{"formula": "alpha-Al2O3", "sg": "R-3c", "case": "Y_Al, neutral, defect concentration 1 × 10²⁰ cm⁻³", "xc": "r2SCAN + T-matrix and Boltzmann transport", "remark": "this method missed its lab check", "mean rate of pure mass-difference scattering of phonons by defects at 2 THz [ns⁻¹]": 0.46, "mean rate of pure mass-difference scattering of phonons by defects at 3 THz [ns⁻¹]": 3.4, "mean rate of pure mass-difference scattering of phonons by defects at 4 THz [ns⁻¹]": 20, "mean rate of pure mass-difference scattering of phonons by defects at 6 THz [ns⁻¹]": 210, "mean rate of pure mass-difference scattering of phonons by defects at 8 THz [ns⁻¹]": 85, "mean rate of pure mass-difference scattering of phonons by defects at 12 THz [ns⁻¹]": 41}
{"formula": "C", "sg": "Fd-3m", "case": "S_C, neutral, defect concentration 1 × 10²⁰ cm⁻³", "xc": "HSE06 (partly with r2SCAN force constants) + T-matrix and Boltzmann transport", "remark": "the same calculation in r2SCAN missed its lab check; from a small supercell, whose images affect the defect strongly; the force constants are rough", "mean rate of pure mass-difference scattering of phonons by defects at 4 THz [ns⁻¹]": 0.12, "mean rate of pure mass-difference scattering of phonons by defects at 6 THz [ns⁻¹]": 0.75, "mean rate of pure mass-difference scattering of phonons by defects at 8 THz [ns⁻¹]": 3.1, "mean rate of pure mass-difference scattering of phonons by defects at 12 THz [ns⁻¹]": 42, "mean rate of pure mass-difference scattering of phonons by defects at 16 THz [ns⁻¹]": 130, "mean rate of pure mass-difference scattering of phonons by defects at 24 THz [ns⁻¹]": 63}
{"formula": "2H-AlN", "case": "Re_Al, neutral, defect concentration 1 × 10²⁰ cm⁻³", "xc": "r2SCAN + T-matrix and Boltzmann transport", "remark": "this method missed its lab check", "mean rate of pure mass-difference scattering of phonons by defects at 2 THz [ns⁻¹]": 7.4, "mean rate of pure mass-difference scattering of phonons by defects at 3 THz [ns⁻¹]": 130, "mean rate of pure mass-difference scattering of phonons by defects at 4 THz [ns⁻¹]": 550, "mean rate of pure mass-difference scattering of phonons by defects at 6 THz [ns⁻¹]": 88, "mean rate of pure mass-difference scattering of phonons by defects at 8 THz [ns⁻¹]": 56, "mean rate of pure mass-difference scattering of phonons by defects at 12 THz [ns⁻¹]": 76}
{"formula": "3C-SiC", "sg": "F-43m", "case": "K_C, 1×10²⁰ cm⁻³ of defects in the +3 charge state, neglecting phonon-carrier scattering", "xc": "r2SCAN + T-matrix and Boltzmann transport", "remark": "this method missed its lab check on dopants that give free carriers", "mean rate of pure mass-difference scattering of phonons by defects at 2 THz [ns⁻¹]": 0.064, "mean rate of pure mass-difference scattering of phonons by defects at 3 THz [ns⁻¹]": 0.37, "mean rate of pure mass-difference scattering of phonons by defects at 4 THz [ns⁻¹]": 1.4, "mean rate of pure mass-difference scattering of phonons by defects at 6 THz [ns⁻¹]": 13, "mean rate of pure mass-difference scattering of phonons by defects at 8 THz [ns⁻¹]": 61, "mean rate of pure mass-difference scattering of phonons by defects at 12 THz [ns⁻¹]": 27}